Simulation summary

crystal, symmetry, method, remark, energy relative to the Pbam structure [meV/atom]
tantalum pentoxide, "I4/mmm, tetragonal", GGA-PBE, doubtful: it includes the strain energy of another functional's geometry, 52.09